{"formula": "α-Al2O3", "sg": "R-3c, No. 167", "case": "F(O)–Mg(Al), charge 0, atom: F with 3 Al at 1.88 to 2.17 Å and 1 Mg at 1.98 Å, part of the defect", "xc": "r2SCAN ΔSCF", "remark": "such values missed their lab check, which had only other elements", "ΔEB(F 1s) relative to F_O (q = +1) [eV]": -0.47, "initial-state contribution to the F 1s core-level shift relative to substitutional F on the O site in charge state +1 [eV]": -0.63, "final-state contribution to the F 1s core-level shift relative to F on the O site in charge state +1 [eV]": 0.16}
{"formula": "elementary step C2H2* + O* → CHC* + OH* on Mo(110)", "xc": "rev-vdW-DF2", "remark": "not checked against measurements", "reaction energy relative to isolated adsorbed species, without coadsorbate interactions [eV]": 1.08}
{"formula": "gas-phase DI channel e⁻ + RhOBr2 → 2e⁻ + RhOBr⁺ + Br", "xc": "CCSD(T)//ωB97X-D3(BJ)", "remark": "not checked against measurements; some of this molecule's thresholds have a large triples correction; a ground state's spin is unsure", "thermochemical threshold at 0 K [eV]": 12.22}
{"formula": "F occupying the oxygen site in amorphous 1:2:1 In-Ga-Zn oxide", "case": "at an O site originally bonded to Ga at 1.84 Å, Zn at 1.92 Å, In at 2.10 Å", "xc": "DFT (r2SCAN)", "remark": "a learned potential made the glass; not checked against measurements; one site in one model", "reaction energy ΔE for V_O (charge 0) + ½F2 → filled site (charge +1) with EF at the conduction band minimum (negative if favourable) [eV]": -4.82, "reaction energy ΔE for V_O (charge +2) + ½F2 → filled site (charge +1) with EF at the conduction band minimum (negative if favourable) [eV]": -4.54}
{"formula": "NH2/NH-terminated amorphous Si3N4 (4.3 NH2/nm², 4.3 NH/nm²)", "case": "MoO2Cl2 adsorbed on a full inhibitor layer of acetylacetone (enol) (bound by Hacac + NH2* → C5H7O2* + NH3; 3.4 per nm²), less one molecule per cell,, 1.16 nm² cell, gas at 10 Pa", "xc": "transition-state theory on r2SCAN+rVV10", "remark": "not checked against measurements; one patch of a glass that a learned potential made; the slab has a lower form; with estimated vibrations", "base-10 logarithm of the equilibrium fractional coverage of the intact adsorbate at 400 °C, without reactions": -6.7}
{"formula": "second transition state in the aqueous oxidation of the Si-Si bond of Si(SiH3)(PH2)(OH)-SiH3 (a cluster model of silicon with phosphorus) by H2O2", "case": "3 further explicit waters, etchant at 1 mol/L, multistep oxidation; at this point: Si-O forms, Si-Si breaks, O-O breaks and 2 H transfers", "xc": "ωB97M-V/SMD//B3LYP-D4", "WBI(Si–Si_leaving)": 0.74, "IAO atomic charge at the Si centre [e]": 0.80, "q_IAO(leaving Si) [e]": 0.29}
{"formula": "a-HfO2 surface at a coverage of 6.7 OH/nm²", "case": "band of the O-H stretch of hydrogen-bonded OH bonded to Hf (one mode per cell), 1.2 nm² cell", "xc": "DFT (PBEsol)", "remark": "such values missed their lab check in r2SCAN+rVV10; one small patch, and a learned potential made the glass", "wave number (harmonic) [cm-1]": 3476}
{"formula": "Si44N62H26 supercell representing amorphous SiN:H with 20 at% H", "case": "reaction Si-N + H2 → Si-H + H-N of one molecule with one Si-N bond, at one 1.88 Å bond picked for a low transition state, with the attacked Si bonded to 4 N, and the leaving N to 3 Si at angles of 119° and 129° to the bond", "xc": "PBE0-D3(BJ) on r2SCAN+rVV10 geometries", "remark": "not checked against measurements; the glass is a bond-switching model; counted from a lower form of the glass", "E(pre-reaction complex) − E(empty glass) − E(free molecule) [eV]": 0.20}
{"formula": "F-43m phase of InP with Mg-for-In substitution at 6.25% of the In positions (doping level 1.2×10²¹ cm⁻³)", "case": "periodic array of neutral dopants, at the undoped r2SCAN+rVV10 lattice, no spin-orbit coupling", "xc": "TASK on r2SCAN geometries", "remark": "not checked against measurements", "M_rms·V_cell for dopant scattering of holes (q = 0.76 Å⁻¹, states 0.25 eV from Ev) [eV Å³]": 24}
{"formula": "amorphous SiO2 with 4.1 OH per nm²", "case": "reaction Ru(tmm)(CO)3 → Ru(tmm)(CO)2* + CO (Ru(tmm)(CO)3 = tricarbonyl(trimethylenemethane)ruthenium) at a full inhibitor layer of (dimethylamino)trimethylsilane (bound by SiMe3(NMe2) + H* → SiC3H9* + C2H7N; 2.8 per nm²), 1.45 nm² cell", "xc": "r2SCAN+rVV10", "remark": "not checked against measurements; from a constrained structure, not a true saddle; one patch of a glass that a learned potential made; the slab has a lower form", "transition-state energy relative to the separated reactants [eV]": 2.83, "surface reaction barrier starting from the adsorbed state [eV]": 3.35, "shift of the transition-state energy by the inhibitor, inhibited less uninhibited surface, each at its best site [eV]": 1.79}
{"formula": "a-GaZnO (Ga:Zn = 1:1)", "case": "Ga atom (bonded to 4 O; 3.73 Å from the defect) at interstitial H (charge -1; as a hydroxyl; nearest metals Ga at 2.2 Å, Ga at 2.4 Å, Zn at 2.4 Å, Zn at 2.6 Å and Zn at 2.7 Å)", "xc": "DFT (r2SCAN)", "remark": "such values missed their lab check; a learned potential made the glass; metals trap two of the electrons, and in HSE06 such forms are almost never as stable as charge +1; includes a lasting rearrangement of the glass", "⁷¹Ga quadrupolar coupling constant C_Q [MHz]": 20.2, "quadrupolar asymmetry": 0.67}
{"formula": "the reaction CH2CNCH* + O* → CHCNCH* + OH* on Ir(111)", "xc": "harmonic transition-state theory on RPBE//rev-vdW-DF2", "log₁₀(k1/s⁻¹), forward step, per site with θ = 1 for each adsorbed reactant, T = 200 °C": 1.7, "log₁₀(k1/s⁻¹), forward step, per site with θ = 1 for each adsorbed reactant, T = 300 °C": 3.7, "log₁₀(k1/s⁻¹), forward step, per site with θ = 1 for each adsorbed reactant, T = 400 °C": 5.1, "log10 of the reverse rate constant in s⁻¹ at 300 °C, per site at unit coverages": 3.8}
{"formula": "aqueous cleavage of the Ge-Ge bond of GeH2(GeH3)-GeH3 (a cluster model of germanium) by two HF", "case": "3 further explicit waters, etchant at 1 mol/L, its parts already together, direct path with no adduct", "xc": "ωB97M-V/C-PCM//B3LYP-D4", "remark": "this method missed its lab check; ωB97M-V's barriers for Ge and SiGe are far above those from measured etch rates", "ΔG‡(25 °C, largest rise from reactants or any earlier minimum) [kJ/mol]": 179.9, "log10 of the Eyring rate constant per bond (s⁻¹) at 25 °C and 1 M preassociated etchant": -18.7}
{"formula": "HCHO(ads) → CH2(ads) + O(ads) on Al-terminated Al3Ta(110)", "xc": "optB88-vdW//rev-vdW-DF2", "remark": "not checked against measurements", "reaction energy relative to isolated adsorbed species, without coadsorbate interactions [eV]": -1.56}
{"formula": "the gas-phase reaction Ti(NHMe)(OMe)3 → TiH(OMe)3 + HN=CH2", "xc": "transition-state theory on CCSD(T)//PBE0-D3(BJ)", "remark": "not checked against measurements; the saddle lies below the separated products", "log10 of the high-pressure-limit rate constant in s⁻¹ at 200 °C": -8.9, "log10 of the high-pressure-limit rate constant in s⁻¹ at 300 °C": -5.2, "log10 of the high-pressure-limit rate constant in s⁻¹ at 400 °C": -2.5}
{"formula": "[Zn(SO4)2(H2O)4]²⁻(aq)", "case": "octahedral, singlet, ligand bound by 2 sulfuryl O; ligand, in any protonation state: sulfate", "xc": "B3LYP-D4/C-PCM with 12 explicit outer waters", "mean bond length from Zn to the ligand's sulfuryl O [Å]": 2.093, "average Zn–Ow bond distance [angstrom]": 2.153, "no. of H-bonds donated to outer H₂O": 4, "number of H-bonds accepted from outer-shell waters": 11}
{"formula": "a-InZnO (In:Zn = 1:2)", "case": "Zn atom (neighbours O at 1.88, 1.98 and 2.01 Å; H at 1.68 Å; nearest metal Zn at 2.88 Å; 1.68 Å from the defect) at an O vacancy holding two H (charge 0; as two H on metals; the missing O was bonded to 4 In; nearest metals In at 2.3 Å, In at 2.6 Å, In at 2.6 Å, In at 2.8 Å and Zn at 3.0 Å)", "xc": "LAK ΔSCF on r2SCAN geometries", "remark": "not checked against measurements; a learned potential made the glass", "zinc 2p core-level binding energy minus its mean value in the film without defects [eV]": -0.04}
{"formula": "zirconium fluoride (ZrF4)", "sg": "P21/c, No. 14", "measured": "ZrF4 (monoclinic, C2/c): formation enthalpy = -1911.3 kJ/mol (298 K)", "xc": "RPBE//rev-vdW-DF2", "remark": "not checked against measurements", "ΔEf [eV atom⁻¹]": -3.55}
{"formula": "Si–Ge bond oxidation by peracetic acid in water (SiH(GeH3)F–GeH3 cluster model of SiGe)", "case": "3 further explicit waters, etchant at 1 mol/L, multistep oxidation", "xc": "ωB97M-V/C-PCM//B3LYP-D4", "remark": "this method missed its lab check; in ωB97M-V/SMD it lies below a neighboring minimum, so is no barrier from that side", "relative Gibbs energy of TS1 (Si-O bond forming and H transfer, 25 °C, separated reactants taken as zero) [kJ/mol]": 45.8}
{"formula": "rhenium-doped 2H-MoSe2 (P63/mmc) at a doping level of 5.0×10²⁰ atoms/cm³ (3.12% Mo-site substitution)", "case": "bulk layered crystal, periodic array of neutral dopants, at the undoped r2SCAN+rVV10 lattice, no spin-orbit coupling", "xc": "LAK on r2SCAN+rVV10 geometries", "remark": "the same calculation in HSE06 missed its lab check", "rigid-band electron optical effective mass of the undoped host at equal carrier density [m_e]": 0.668, "unscreened Drude plasma frequency of the pure host with equivalent rigid-band electron doping [eV]": 1.02}
{"formula": "a-InGaZnO (In:Ga:Zn = 3:2:1)", "case": "O atom (neighbours Ga at 1.89 Å (which has 4 O), Zn at 2.12 Å (4 O), In at 2.12 Å (5 O), In at 2.20 Å (5 O); 2.66 Å from the defect) at interstitial H (charge 0; as H on metal; nearest metals Zn at 1.7 Å, Ga at 2.5 Å, In at 2.8 Å, Ga at 2.9 Å and In at 2.9 Å)", "xc": "HSE06 on r2SCAN geometries", "remark": "a learned potential made the glass; this form is never the stable one in HSE06", "Fermi contact coupling A_iso of ¹⁷O [MHz]": -15.2, "smallest-magnitude principal component of the oxygen-17 hyperfine interaction [MHz]": -6.9, "intermediate-magnitude ¹⁷O A-tensor principal component [MHz]": -7.0, "largest-magnitude principal value of the ¹⁷O hyperfine tensor [MHz]": -31.6}
{"formula": "P42/nmc tetragonal ZrO2, Er on 12.5% of cation sites, compensating O vacancies on 3.12% of O sites", "case": "stress-free, one quasi-random Zr28Er4O62 cell", "xc": "DFT-LDA", "remark": "not checked against measurements", "shortest pseudocubic lattice parameter [angstrom]": 5.063, "intermediate edge length of the pseudocubic cell [angstrom]": 5.067, "longest cell edge in the pseudocubic setting [angstrom]": 5.084}
{"formula": "elementary step Rh(PF3)4* + * → Rh(PF3)3* + PF3* on Rh(111)", "xc": "harmonic transition-state theory on rev-vdW-DF2", "remark": "this method missed its lab check on barriers; a bond is so stretched that an adsorbate may be little more than its pieces", "log10 of the reverse rate constant in s⁻¹ at 300 °C, per site at unit coverages": -3.3}
{"formula": "monoclinic HfO2 (P21/c) with uncompensated O vacancies on 1.56% of O sites", "case": "clamped to the polar phase's (001) plane at +2% biaxial strain, in its own lowest orientation, Hf32O63 cell", "xc": "DFT-LDA", "remark": "not checked against measurements", "mean static dielectric constant at fixed strain": 17.4, "εzz(0) at fixed strain, z along the film normal, long and twofold axes perpendicular to z": 20.2, "average high-frequency dielectric constant ε∞": 5.13, "lowest principal static dielectric constant at constant strain": 14.5, "median principal value of the static relative permittivity tensor, constant strain": 17.5, "greatest principal value of the static relative permittivity tensor at zero strain change": 20.2}